Calculated properties

At the r2SCAN+rVV10//rev-vdW-DF2 level, the reaction Ru(cyclo[C(C(CH3)2)CHCHC(CH3)CHCH])(tmm)* → Ru(tmm)* + cyclo[C(C(CH3)2)CHCHC(CH3)CHCH]* on Ru(0001) (tmm: trimethylenemethane) (remark: the same calculation in rev-vdW-DF2 missed its lab check) shows an activation barrier from the adsorbed reactant of 0.84 eV. At the LAK ΔSCF on r2SCAN geometries level, a Ga atom (neighbours O at 1.79, 1.88 and 1.99 Å; H at 1.56 Å; nearest metal Ga at 3.02 Å; 1.56 Å from the defect) at interstitial H (charge -1; as H on metal; nearest metals Ga at 1.6 Å, Ga at 3.3 Å, Zn at 3.5 Å, Zn at 3.5 Å and Ga at 3.6 Å) in amorphous InGaZnO4 of low density (4.75 g/cm³) (remark: not checked against measurements; a learned potential made the glass; usually not the lowest form at this charge; includes a lasting rearrangement of the glass; without the cell's charged background, about 0.2 eV higher per unit of positive charge) shows a core-level Ga 2p binding-energy shift (relative to its element's mean in the defect-free film) of -0.77 eV. At the r2SCAN+rVV10 level, wurtzite GaN doped with 16.7% In on the cation sites ((0001) film at -2% biaxial strain, one quasi-random Ga40In8N48 cell) (remark: not checked against measurements) shows a lattice constant a of 3.172 Å and a lattice constant c of 5.319 Å. At the DFT-r2SCAN level, a Ga atom (bonded to 4 O; 2.48 Å from the defect) at interstitial H (charge +1; as a hydroxyl; nearest metals Ga at 2.5 Å, Zn at 2.6 Å, Ga at 2.8 Å, Ga at 3.4 Å and Zn at 3.5 Å) in a-GaZnO (Ga:Zn = 5:1) (remark: not checked against measurements; a learned potential made the glass; includes a lasting rearrangement of the glass; without the cell's charged background, about 0.2 eV higher per unit of positive charge; with the core hole its sign may differ) shows an initial-state Ga 1s binding-energy shift (relative to its element's mean in the defect-free film) of 0.38 eV and an initial-state Ga 1s binding-energy shift (relative to the same atom without the defect) of 0.30 eV.